Calculated properties

sinoite (Si₂N₂O), (010) facet, slab thickness = 11.1 Å by DFT-PBEsol (remark: doubtful: it includes the strain energy of another functional's geometry) => surface energy γ 2.14 J/m^2
C54 TiSi₂(010) surface, slab thickness = 10.3 Å by DFT-PBE => surface energy γ 1.90 J/m^2